First-principles data

ScFe3Co8Ga4 (R-3m)
functional: DFT-r2SCAN
density: 8.46 g/cm³
energy above competing phases: 35 meV/atom
cohesive energy: 4.45 eV/atom
states at Fermi level: 0.42 per eV per atom

TiGe (Pnma)
functional: DFT-PBEsol
density: 6.41 g/cm³
energy above competing phases: 31 meV/atom
states at Fermi level: 0.23 per eV per atom
experimental value: TiGe (orthorhombic, Pmm2): density = 5.86 g/cm³

TiNb4Mo3 (Im-3m)
functional: DFT-r2SCAN
density: 8.73 g/cm³
energy above competing phases: 37 meV/atom
cohesive energy: 5.98 eV/atom
states at Fermi level: 1.15 per eV per atom

IrCdIn (Pmmm)
functional: DFT-r2SCAN
density: 10.94 g/cm³
energy above competing phases: -22 meV/atom
cohesive energy: 3.74 eV/atom
states at Fermi level: 0.31 per eV per atom

alpha-NaAlO2 (R-3m)
functional: r2SCAN+rVV10
density: 3.65 g/cm³
energy above competing phases: 5 meV/atom
cohesive energy: 5.48 eV/atom
experimental value: density = 3.61 g/cm³ (α-NaFeO2 type, high-pressure form, synthesised at 110 kbar and 900 C)

SrPd2Al5 (Immm)
functional: DFT-r2SCAN
density: 4.79 g/cm³
energy above competing phases: -15 meV/atom
cohesive energy: 4.15 eV/atom
states at Fermi level: 0.29 per eV per atom

Y16InRu15O48 (P-1)
functional: DFT-r2SCAN
density: 6.88 g/cm³
energy above competing phases: 82 meV/atom
cohesive energy: 6.19 eV/atom

HfCoAl2 (Cmcm)
functional: DFT-r2SCAN
density: 7.93 g/cm³
energy above competing phases: 20 meV/atom
cohesive energy: 5.08 eV/atom
states at Fermi level: 0.45 per eV per atom

Er3Cu4Ge4 (Immm)
functional: DFT-r2SCAN
density: 9.28 g/cm³
energy above competing phases: -33 meV/atom
states at Fermi level: 0.19 per eV per atom

Co10Ge3O16 (R-3m)
functional: r2SCAN+U
density: 5.94 g/cm³
energy above competing phases: -8 meV/atom

Zr2PCl2 (P-3m1)
functional: r2SCAN+D4
density: 4.34 g/cm³
energy above competing phases: 12 meV/atom
states at Fermi level: 0.26 per eV per atom

NaAg7Cd4Si4S16 (P1)
functional: r2SCANh
density: 4.28 g/cm³
energy above competing phases: 6 meV/atom

HoCr4Al8 (I4/mmm)
functional: DFT-r2SCAN
density: 4.66 g/cm³
energy above competing phases: -1 meV/atom
states at Fermi level: 0.28 per eV per atom

Ca3EuTi8F40 (Cm)
functional: PBE0
density: 2.79 g/cm³
energy above competing phases: 26 meV/atom

TiAl2Si (I4/mmm)
functional: DFT-r2SCAN
density: 3.64 g/cm³
energy above competing phases: 28 meV/atom
cohesive energy: 4.54 eV/atom
states at Fermi level: 0.45 per eV per atom

Fe2CoPt4Cu (P4mm)
functional: DFT-r2SCAN
density: 15.43 g/cm³
energy above competing phases: 53 meV/atom
cohesive energy: 5.34 eV/atom
states at Fermi level: 0.63 per eV per atom

BaMg5Tl2 (Immm)
functional: DFT-r2SCAN
density: 5.02 g/cm³
energy above competing phases: 8 meV/atom
cohesive energy: 2.06 eV/atom
states at Fermi level: 0.36 per eV per atom

NaAgO (I4/mmm)
functional: DFT-r2SCAN
density: 4.79 g/cm³
energy above competing phases: -39 meV/atom
cohesive energy: 3.17 eV/atom

La2InN (P63/mmc)
functional: DFT-r2SCAN
density: 6.55 g/cm³
energy above competing phases: 165 meV/atom
cohesive energy: 4.71 eV/atom
states at Fermi level: 0.59 per eV per atom

LaCu5In (Pnnm)
functional: DFT-r2SCAN
density: 8.41 g/cm³
energy above competing phases: -16 meV/atom
cohesive energy: 3.92 eV/atom
states at Fermi level: 0.48 per eV per atom

CrNb8Mo3O32 (P1)
functional: DFT-r2SCAN
density: 4.31 g/cm³
energy above competing phases: 33 meV/atom
cohesive energy: 6.23 eV/atom

YPdPb (P-62m)
functional: DFT-r2SCAN
density: 9.84 g/cm³
energy above competing phases: -65 meV/atom
cohesive energy: 4.49 eV/atom
states at Fermi level: 0.31 per eV per atom

SiTeS (C2/m)
functional: r2SCAN+rVV10
density: 3.48 g/cm³
energy above competing phases: 41 meV/atom
cohesive energy: 3.83 eV/atom

Be36(CPN)(CN2)35 (Fmm2)
functional: DFT-r2SCAN
density: 2.15 g/cm³
energy above competing phases: 95 meV/atom
cohesive energy: 5.75 eV/atom

Li2GeS3 (lithium metathiogermanate) (Cmc21)
functional: DFT-r2SCAN
density: 2.47 g/cm³
energy above competing phases: -20 meV/atom
cohesive energy: 3.68 eV/atom

Gd2NiO4 (I4/mmm)
functional: r2SCAN+U+rVV10
density: 8.53 g/cm³
energy above competing phases: 125 meV/atom

YAsS (Pnma)
functional: r2SCAN+rVV10
density: 5.27 g/cm³
energy above competing phases: -81 meV/atom
cohesive energy: 5.33 eV/atom
states at Fermi level: 0.01 per eV per atom

NP-LaPtSn
functional: r2SCAN+rVV10
density: 10.51 g/cm³
energy above competing phases: 16 meV/atom
cohesive energy: 5.76 eV/atom
states at Fermi level: 0.67 per eV per atom

Li3Mg5PbBi3 (R3m)
functional: DFT-r2SCAN
density: 5.15 g/cm³
energy above competing phases: 22 meV/atom
cohesive energy: 2.34 eV/atom

Cs3CdTe3 (P-1)
functional: r2SCAN+rVV10
density: 4.89 g/cm³
energy above competing phases: 45 meV/atom
cohesive energy: 2.65 eV/atom

MnOCl (P21/m)
functional: r2SCAN+rVV10
density: 3.58 g/cm³
energy above competing phases: 54 meV/atom
cohesive energy: 4.36 eV/atom

Y2AlSi2 (Immm)
functional: DFT-r2SCAN
density: 4.26 g/cm³
cohesive energy: 5.01 eV/atom
states at Fermi level: 0.466 per eV per atom